Calculated properties

wurtzite gallium monophosphide, uniaxial strain ∥ [11-20]: -1.2% by rVV10 → strain-induced change in total energy 1.293 meV atom⁻¹, axial stress under uniaxial loading (tensile positive) -1.623 GPa
In<sub>2</sub>GaAlO<sub>6</sub> (R3), +2.4% strain along [1-100], no Poisson relaxation by GGA-PBE → strain-induced change in total energy 5.655 meV atom⁻¹, axial stress under uniaxial loading (tensile positive) 7.086 GPa
Al<sub>3</sub>As<sub>2</sub>Sb (Imm2), -2% (001) biaxial strain by r2SCAN+D3(BJ) → strain-induced change in total energy 7.211 meV atom⁻¹, average in-plane stress (tensile positive) -2.349 GPa
NiSi2 (Fm-3m), +2% biaxial strain in the (110) plane by GFN1-xTB (tight binding) → strain-induced change in total energy 3.079 meV atom⁻¹, average in-plane stress (tensile positive) 1.520 GPa
TaNbO5 (Pm), +1.5% uniaxial strain along [001] by GGA-PBE → strain-induced change in total energy 0.443 meV atom⁻¹, axial stress under uniaxial loading (tensile positive) 1.047 GPa
Sn<sub>8</sub>S<sub>3</sub>Se<sub>3</sub>Te<sub>2</sub> (Pm), uniaxial strain ∥ [100]: +1.5% by optB88-vdW → strain-induced change in total energy 0.344 meV atom⁻¹, axial stress under uniaxial loading (tensile positive) 0.232 GPa
ZrTi<sub>2</sub>NiSi<sub>4</sub> (Pm), [100]–[010] shear strain: +1.5% by PET-OMat-S (machine-learned potential) → strain-induced change in total energy 0.604 meV atom⁻¹, shear component of the stress tensor 0.861 GPa
Na2MgSe2 (Ibam), -1.2% uniaxial strain along [001] by GGA-PBEsol → strain-induced change in total energy 0.524 meV atom⁻¹, axial stress under uniaxial loading (tensile positive) -0.385 GPa
lead zirconate titanate 50/50 (I4mm), +2% strain along [100], no Poisson relaxation by GGA-PBE → strain-induced change in total energy 3.659 meV atom⁻¹, axial stress under uniaxial loading (tensile positive) 4.333 GPa
filled skutterudite EuOs<sub>4</sub>Sb<sub>12</sub>, uniaxial strain ∥ [111]: +3% by CHGNet 0.3.0 (machine-learned potential) → strain-induced change in total energy -0.233 meV atom⁻¹, axial stress under uniaxial loading (tensile positive) -0.175 GPa
ScInN2 (C2/m), +3% biaxial strain in the (001) plane, other dimensions held by PET-MAD-S 1.6+D3(BJ) (machine-learned potential) → strain-induced change in total energy 28.99 meV atom⁻¹, average in-plane stress (tensile positive) 12.16 GPa
GaAlN<sub>2</sub> (P3m1), -0.5% (0001) biaxial strain by PW91 (remark: doubtful: it includes the strain energy of another functional's geometry) → strain-induced change in total energy 5.538 meV atom⁻¹